Within ωB97M-V//r2SCAN+rVV10, Mo(CO)6 adsorbed on a full inhibitor layer of butylphosphonic acid (bound by BuPO3H2 + OH* → PC4H10O3* + H2O; 3.4 per nm²) on a-SiO$_2$ with an OH site density of 4.1 sites/nm² (slab cell with a surface area of 1.45 nm²) (remark: not checked against measurements; one patch of a glass that a learned potential made; the slab has a lower form) is found to have a molecular adsorption energy (negative if bound) of -0.89 eV.

An O atom (bonded to 1 In, 1 Ga and 1 Zn; 3.42 Å from the defect) at an O vacancy (charge 0; the missing O was bonded to 1 In and 1 Ga; nearest metals In at 1.6 Å, Ga at 1.6 Å, In at 3.2 Å, Zn at 3.6 Å and Ga at 3.8 Å) in low-density a-InGaZnO$_4$ (ρ = 4.75 g/cm³) was studied in HSE06 on r2SCAN geometries (remark: such values missed their lab check; a learned potential made the glass), where its quadrupole coupling C_Q of ¹⁷O equals 4.63 MHz.